First-principles data

trigonal Zr2CN in #156, with the lattice vectors of Ti2CN | r2SCAN | computed band gap 0.00 eV
hexagonal PCl3 in #173, at a pressure of 1 GPa | HLE17 | computed band gap 4.62 eV
rhombohedral SbGaS3 in #161 | r2SCAN | hole effective mass m_h* harmonically averaged over directions 0.548 m0 | highest zone-center phonon frequency of the computed cell 337.1 cm⁻¹
orthorhombic Li2Na2Cs4TeSe3 in #42, at a pressure of 4.5 GPa | PBEsol (remark: without LO-TO splitting) | maximum zone-center phonon frequency (no LO-TO splitting) 340 cm⁻¹
ZnAl2O4 spinel in Fd-3m, -3% biaxial strain in the (110) plane, other dimensions held | r2SCAN | mean NN distance 1.875 angstrom | min. Al–1NN distance 1.868 angstrom | distance from Al to its farthest first-shell neighbor 1.889 angstrom
hexagonal TiSiC2 in #186 | PET-OMAD-S+D3(BJ) (machine-learned potential) | softest optical mode frequency at q = 0 (negative if unstable) 100.7 cm⁻¹
hexagonal LiAgNaSb in #186 | PET-OMat-S (machine-learned potential) (remark: without LO-TO splitting) | maximum zone-center phonon frequency (no LO-TO splitting) 314 cm⁻¹
orthorhombic Nb2Mo2CN3 in #25, with the lattice vectors of Ta2Nb2CN3 | MGGAC | DOS within ~0.2 eV of E_F 0.294 states/eV per atom
tetragonal SnMoW in #139, -1% equibiaxial strain in (001) | rev-vdW-DF2 | DOS within ~0.2 eV of E_F 0.332 states/eV per atom
tetragonal ZrHf3CN3 in #107 | TPSS | DOS within ~0.2 eV of E_F 0.263 states/eV per atom
cubic TlPtHfLi in #216 | TASK | average electron effective mass 1.13 m0
tetragonal MgBa3N2O in #123 | SevenNet-0 (machine-learned potential) | C44 25.13 GPa | Voigt-Reuss-Hill Poisson ratio ν_VRH 0.312 | isotropic aggregate V_P 4.186 km s⁻¹ | transverse wave speed c_T in a polycrystalline solid 2.187 km s⁻¹ | θ_D^el 253.8 K